pristine platinum (111) substrate, Ru atom (in C9H9O3Ru; bonded to 7 C, and to Pt of the surface) of the adsorbed product of the step Ru(dmbd)(CO)3 → C9H9O3Ru* + H* (Ru(dmbd)(CO)3 dissociates at a C-H bond of one of the diene's methyls; dmbd = 2,3-dimethylbutadiene), θ = 0.94 nm⁻²; r²SCAN ΔSCF on r²SCAN+rVV10 geometries (remark: not checked against measurements; the program warned about the relaxation's electronic state; the product may have lower forms; less sure for a transition metal in a compound); core-level Ru 3d5/2 binding-energy shift (relative to Ru bonded to 7 C in gaseous Ru(dmbd)(CO)3, after adding the adsorbate-free surface's work function) -1.09 eV; initial-state part of the Ru 3d5/2 shift (relative to Ru bonded to 7 C in gaseous Ru(dmbd)(CO)3, after adding the adsorbate-free surface's work function) 1.31 eV; final-state (screening) part of the Ru 3d5/2 shift (relative to Ru bonded to 7 C in gaseous Ru(dmbd)(CO)3, after adding the adsorbate-free surface's work function) -2.40 eV
amorphous indium gallium zinc oxide with an atomic ratio of In:Ga:Zn = 3:1:2, Ga atom (bonded to 4 O; to 5 O without the defect; 2.29 Å from the defect) at an O vacancy (charge 0; the missing O was bonded to 2 In, 1 Ga and 1 Zn; nearest metals In at 1.5 Å, In at 1.7 Å, Ga at 2.3 Å, Zn at 2.9 Å and Ga at 3.4 Å); r2SCAN (remark: such values missed their lab check; a learned potential made the glass; includes a lasting rearrangement of the glass); NQCC C_Q for Ga-71 10.8 MHz; electric-field-gradient (EFG) asymmetry η 0.59
RuCl2 adsorbed on Ru(0001); RPBE//rev-vdW-DF2 (remark: the same calculation in rev-vdW-DF2 missed its lab check); formation energy E_f with respect to solid ruthenium and gaseous HCl and H2 -0.88 eV
single Rh adatom on the Rh_0.75Pb_0.25 surface alloy on Rh(111) (alloyed in the top layer only); transition-state theory on PBEsol (remark: not checked against measurements; the added element's arrangement is assumed; the prefactor is assumed, and may be tenfold off); kex per path, adatom ↔ surface atom (T = 25 °C) 1.1e-07 s⁻¹; kex per path, adatom ↔ surface atom (T = 100 °C) 0.00069 s⁻¹; kex per path, adatom ↔ surface atom (T = 250 °C) 15 s⁻¹; kex per path, adatom ↔ surface atom (T = 400 °C) 3700 s⁻¹
Al (Fm-3m, #225), uniaxial strain ⊥ (111), zero transverse strain; r2SCAN; elastic strain energy per atom under a tensile strain of 1.2% 1.1 meV per atom; elastic strain energy per atom under a tensile strain of 3% 6.4 meV per atom; elastic strain energy per atom under a tensile strain of 6% 23.3 meV per atom; elastic strain energy per atom under a tensile strain of 9% 47.8 meV per atom; elastic strain energy per atom under a tensile strain of 12% 78.0 meV per atom; elastic strain energy per atom under a tensile strain of 15% 112.0 meV per atom
a shorted capacitor of tetragonal (P4mm) PbTiO3 (001) between Pt(001) electrodes, 17 cation planes thick, ending in PbO, fcc Pt strained to fit the film, abrupt single-domain model, with La in place of all the outermost cations at its top interface, at the bottom electrode; r²SCAN+rVV10 (remark: this method missed its lab check; carriers spilled into the film in r2SCAN+rVV10, so barriers and fields reflect a pinned band edge, not the interface; a band edge is near the Fermi level in r2SCAN+rVV10, so carriers may spill into the film; includes any change in the interface's bonding); Φn(P away from electrode) − Φn(P toward electrode) 0.15 eV; thick-film-scaled ΔΦB for electrons (P away from electrode − P toward electrode) 0.20 eV; screening length λ_eff 0.010 Å
perovskite SrTiO3 with 3 Sr replaced by Ba in a supercell of 4 formula units, lowest arrangement found, (111) film at +2% biaxial strain, space group Pm, pseudocubic axes a ≤ b ≤ c, single domain at 0 K and fixed strain; r²SCAN+rVV10 with PBEsol's Born charges and ε∞ (remark: this method missed its lab check; for one orientation of the dopants; the cell is polar, so this may be a frozen ferroelectric's response; r2SCAN+rVV10 missed a lab check of how strain shifts anatase's soft mode; omits the quantum motion that keeps real SrTiO3 non-polar); induced out-of-plane polarisation at a field of 1 MV/cm, in the softer sense 3.65 μC cm⁻²; ESD (1 MV/cm, field normal to film, softer sense) 1.82 J/cm³
gaseous SnMe3Br⁻, doublet, anion of: bromotrimethyltin; ωB97X-D3(BJ); largest carbon–tin–carbon bond angle 102 deg
amorphous-phase Si2N2O, reaction Si-O + HBr → Si-Br + H-O of one molecule with one Si-O bond, attack on Si bonded to 3 O and 1 N, cleaving one typical 1.6 Å bond to O that bridges 2 Si at 145°; r²SCAN+rVV10 (remark: this method missed its lab check on reaction energies; a learned potential made the glass; other bonds change too; the attacked bond doesn't fully break); ΔrG at 25 °C and gas partial pressures of 1 bar each 2.98 eV; ΔrG at 400 °C and gas partial pressures of 1 bar each 3.61 eV; ΔrG at 900 °C and gas partial pressures of 1 bar each 4.43 eV
bare RuAl(110), O atom (bonded to H and O, and to Ru of the surface) of intact adsorbed H2O2, coverage 1.00 per nm²; r²SCAN+rVV10 (remark: at best metastable, as a reacted form is lower); O-H bond distance 0.97 Å; bonded O–O distance 1.48 Å; O–Ru bond length to the surface 2.22 Å; height z (z = 0 at the top heavy atom of the adsorbate-free surface) 2.3 Å
the gas-phase dissociation SbH2(SiH3) → SbH(SiH3) + H; CCSD(T)//ωB97X-D3(BJ) (remark: not checked against measurements); bond dissociation energy D_0 2.76 eV
In-Zn-O in the amorphous phase (In:Zn at. ratio 2:1), O atom (bonded to 4 In; 2.92 Å from the defect) at an O vacancy (charge 0; the missing O was bonded to 3 In; nearest metals In at 1.4 Å, In at 2.1 Å, In at 2.4 Å, In at 3.3 Å and In at 3.3 Å); HSE06 on r²SCAN geometries (remark: such values missed their lab check; a learned potential made the glass); ¹⁷O NMR quadrupolar coupling parameter C_Q 2.24 MHz
gaseous GeCl3(OPh)⁺, doublet, cation of: trichloro(phenoxy)germane; ωB97X-D3(BJ); Hirshfeld spin population on the phenoxo ligand 0.98
2H-MoSe2 (P63/mmc), Ge on Se's site; HSE06; acceptor ionization energy (0/-1) 0.52 eV; (0/-1) defect level below the bottom of the conduction band 0.90 eV; (-1/-2) defect level above the top of the valence band 1.11 eV; (-1/-2) defect level below the bottom of the conduction band 0.31 eV
2H-WSe2, Sc on the W site (Sc_W), each chemical potential set to the energy per atom of the pure element; rev-vdW-DF2 with HSE06 band edges (remark: not checked against measurements); formation energy with the Fermi level at midgap -0.81 eV; lowest-formation-energy charge state at midgap -1 e
In-Zn-O in the amorphous phase (In:Zn at. ratio 1:1), O atom (bonded to 4 In and 1 Zn; to 3 In and 1 Zn without the defect; 3.89 Å from the defect) at an O vacancy holding one H (charge -1; as H on metal; the missing O was bonded to 2 In and 1 Zn; nearest metals In at 1.6 Å, In at 1.8 Å, Zn at 2.3 Å, In at 3.2 Å and In at 3.3 Å); r2SCAN (remark: such values missed their lab check; a learned potential made the glass; the structure isn't a minimum in HSE06; it may ionize in a larger cell; metals trap two of the electrons, and in HSE06 such forms are almost never as stable as charge +1; the sign means little, as η is near 1); ¹⁷O NMR quadrupolar coupling parameter C_Q -1.41 MHz; electric-field-gradient (EFG) asymmetry η 0.94
zincblende InAs, Sc on the In site (Sc_In), uncharged defects, concentration 1×10^20 cm^-3; PBEsol (partly with r²SCAN force constants) + T-matrix and Boltzmann transport (remark: the same calculation in r2SCAN missed its lab check; the host's gap nearly or wholly closes in this functional); mode-averaged phonon-defect scattering rate at ν = 0.5 THz 0.29 ns⁻¹; mode-averaged phonon-defect scattering rate at ν = 1 THz 12 ns⁻¹; mode-averaged phonon-defect scattering rate at ν = 1.5 THz 47 ns⁻¹; mode-averaged phonon-defect scattering rate at ν = 2 THz 44 ns⁻¹
solid In(C17H30N3)(Me)2 (C17H30N3 has SMILES C1CCC(N=C([N-]C2CCCCC2)N2CCCC2)CC1), molecular crystal, space group Pbcn, 4 formula units per primitive cell, hypothetical packing copied from the Al analogue; rev-vdW-DF2 (remark: this method missed its lab check on differences between like compounds; the real compound may be bridged, and far less volatile; this functional's sublimation energies depend on the pseudopotentials); static sublimation energy without vibrational contributions 149.9 kJ mol⁻¹; enthalpy of sublimation at 298 K, estimated as the static sublimation energy minus 2RT 145.0 kJ mol⁻¹; energy required to separate the crystal into isolated molecules frozen at their crystal geometry 157.2 kJ mol⁻¹; energy change upon gas-phase geometry optimization of a molecule extracted from the crystal -7.3 kJ mol⁻¹
aluminum replacing nickel at a Σ5 (310)[001] symmetrical tilt boundary in CsCl-structured NiAl, segregant areal density 1.29 nm^-2; r2SCAN; minimum Al–Ni separation 2.24 Å; minimum Al-Al distance 2.63 Å; increase in normal expansion over the pure, solute-free grain boundary 0.04 Å
Ga-Zn-O in the amorphous phase (Ga:Zn at. ratio 1:5), O atom (neighbours Zn at 1.92 Å (which has 3 O), Zn at 1.94 Å (4 O), Zn at 1.97 Å (4 O), Zn at 2.04 Å (5 O); 2.49 Å from the defect) at interstitial H (charge 0; as H on metal; nearest metals Zn at 1.8 Å, Zn at 1.8 Å, Zn at 2.6 Å, Zn at 2.7 Å and Zn at 3.1 Å); LAK on r²SCAN geometries (remark: a learned potential made the glass; the structure isn't a minimum in HSE06; this form is never the stable one in HSE06); local s spin magnetization inside the PAW sphere 0.003 electrons; p-projected spin density integrated over the atomic PAW sphere 0.138 electrons
Pt2Mo-type VNi2 (Immm), r2SCAN structure, axes a < b < c; PBEsol; ballistic-limit conductance per cross-sectional area, current crossing the (001) plane 0.622 ×10¹⁵ S/m²; ballistic-limit conductance per cross-sectional area, current crossing the (100) plane 1.48 ×10¹⁵ S/m²; ballistic-limit conductance per cross-sectional area, current crossing the (010) plane 1.17 ×10¹⁵ S/m²; ballistic-limit conductance per cross-sectional area, current crossing the (110) plane 1.38 ×10¹⁵ S/m²; ballistic-limit conductance per cross-sectional area, current crossing the (101) plane 1.42 ×10¹⁵ S/m²; ballistic-limit conductance per cross-sectional area, current crossing the (011) plane 1.08 ×10¹⁵ S/m²
amorphous TiO2 with 4.1 OH per 100 Å² of surface, reaction Si(nPr)(OMe)3 → Si(nPr)(OMe)2* + OMe* (Si(nPr)(OMe)3 = trimethoxy(propyl)silane), surface cell area 1.46 nm², p = 10 Pa; transition-state theory on ωB97M-V//r²SCAN+rVV10 (remark: r2SCAN+rVV10 missed its lab check on sticking probabilities; one patch of a glass that a learned potential made; the product can fall back, so it assumes a further step that takes 1 s); log10 of the net turnover frequency in s⁻¹ at 150 °C, neglecting competing reactions 0.9; log10 of the net turnover frequency in s⁻¹ at 250 °C, neglecting competing reactions -2.4; log10 of the net turnover frequency in s⁻¹ at 350 °C, neglecting competing reactions -4.7; log10 of the net turnover frequency in s⁻¹ at 450 °C, neglecting competing reactions -6.3
reaction [Al(H2O)6]³⁺ + C2H3O3⁻ ⇌ [Al(C2H3O3)(H2O)4]²⁺ + 2 H2O in aqueous solution, ligand, in any protonation state: glycolate; ωB97M-V/SMD//B3LYP-D4 with 12 explicit outer waters plus a DLPNO-CCSD(T) correction found without them (remark: the same calculation in ωB97M-V/SMD missed its lab check; the method's mean absolute error on like measurements is 2.3 log units); log10 of the stability constant at 25 °C 6.6
near-interface Si dangling bond with three C back-bonds at SiO2/4H-SiC(11-20), 0.8 Å into the 4H-SiC from interface 1, total charge 0, reaction: Si• + H2 → Si-H + H; HSE06 (remark: one path at one site in one model; this method missed its lab check); forward activation energy 0.70 eV; reverse activation energy 0.07 eV; energy difference between final and initial states, E_f − Ei 0.63 eV